| Formula | Symmetry | Case | Method | Remark | Result |
|---|---|---|---|---|---|
| elementary step Ir(CH₃C(O)CC(CH₃)O)(ads) → Ir(ads) + CH₃C(O)CC(CH₃)O(ads) on the Ir(111) surface | - | - | harmonic transition-state theory on optB88-vdW//rev-vdW-DF2 | the same calculation in rev-vdW-DF2 missed its lab check on barriers | log10(k_1/s⁻¹), forward step, T = 200 °C 4.8; log10(k_1/s⁻¹), forward step, T = 300 °C 6.3; log10(k_1/s⁻¹), forward step, T = 400 °C 7.4; log10(k_rev/s⁻¹) at 300 °C, per site at unit coverages 8.1 |
| ZnO | - | P(O), charge 0, spin 1/2, about C1 symmetry, nucleus: P with 4 Zn at 2.26 to 2.29 Å, part of the defect and with the most spin | PBEsol on HSE06 geometries | the isotropic part lacks core polarization; in a test radical the isotropic part was over 25% off the all-electron value | ³¹P Fermi contact hyperfine constant 73.1 MHz; axial hyperfine parameter b of phosphorus-31 (with A∥ = a + 2b) 173 MHz |
| amorphous SiO2 with 4.1 OH per nm² | - | reaction O-H* + Hf(OiPr)4 → O-Hf(OiPr)3* + iPrOH (Hf(OiPr)4 = tetraisopropoxohafnium) at a full inhibitor layer of bis(dimethylamino)dimethylsilane (bound by SiMe2(NMe2)2 + H* → SiC4H12N* + C2H7N; 2.1 per nm²), less one molecule per cell,, 1.45 nm² cell | rev-vdW-DF2//r2SCAN+rVV10 | not checked against measurements; an unconfirmed saddle; crowded by its periodic images; one patch of a glass that a learned potential made; the reference layer relaxed to a lower form; the slab has a lower form | E_TS − E_IS, with the adsorbed state as initial state (IS) 0.33 eV |
| TiSi | Pnma, orthorhombic | Tiᵢ, one host Si atom pushed out of its lattice position | r2SCAN + defect scattering theory | not checked against measurements; only the initial slope, as a whole at.% may add far less; less reliable, as a host atom has left its site; it's magnetic in only some functionals | direction-averaged residual resistivity per atomic percent in the dilute limit 106 μΩ cm per at.%; a-axis residual resistivity per atomic percent in the dilute limit 109 μΩ cm per at.%; specific residual resistivity along the b axis (dilute limit) 106 μΩ cm per at.%; specific residual resistivity along the c axis (dilute limit) 104 μΩ cm per at.% |
| free pair of neutral manganese and antimony atoms | - | lowest-energy spin-unrestricted solution found | scalar-relativistic r2SCAN | - | net number of unpaired electrons at 0.45 Å 4; net number of unpaired electrons at 0.5 Å 2; net number of unpaired electrons at 0.6 Å 2; net number of unpaired electrons at 0.7 Å 2; net number of unpaired electrons at 0.8 Å 2; net number of unpaired electrons at 0.9 Å 2 |
| thermal ALD of TiAl on Al-terminated γ-TiAl(110) from Ti(CH3CH(CH3)O)4, then Al(CH3)3, then H2 | - | doses: 10 Pa for 2 s then 100 Pa for 10 s then 100 Pa for 10 s, with 5 s purges | a mean-field microkinetic model on optB88-vdW//rev-vdW-DF2 (worse than guessing on published processes) | this model missed its lab check; the model has no sink for the precursor's carbon, so any that stays limits growth; saturation is unsure, as dense layers rebuild the surface; no growth of TiAl, with solid Al2O3 favoured; that may be false, as this functional puts deposition too far uphill; the co-reactant alone keeps depositing its own metal; not yet steady | net growth per cycle (GPC) of Al at 400 °C 0.70 atoms/nm²; net growth per cycle (GPC) of Ti at 400 °C 0.00 atoms/nm² |
| Cl-adsorbed AlN(101̄0) (θ = 13.0 Cl/nm², initially adsorbate-free surface) | - | A = 0.93 nm² per surface cell | r2SCAN+rVV10 | a rebuilt layer, which a real surface needn't reach | pre-modification mean Bader charge of surface N that becomes bonded to 1 added Cl -2.42 e; mean atoms-in-molecules (AIM) Bader charge after the modification for surface N having 1 added Cl in its coordination shell -1.68 e; mean N–Al back-bond length before modification, for back bonds that stay intact, surface N bonded to 1 of the added Cl 1.804 Å; average length of the unbroken N–Al back bonds after surface modification, for surface N atoms with 1 added Cl attached 1.917 Å |
| gas-phase oxidative addition Ir(C2H4)(acac) + H2O → IrH(C2H4)(acac)(OH) | - | acac: acetylacetonate | ωB97X-D3(BJ) | - | reaction entropy change ΔS at 298 K and a pressure of 1 bar -155.4 J/(mol K); zero-point vibrational energy contribution to the heat of reaction 8.2 kJ/mol |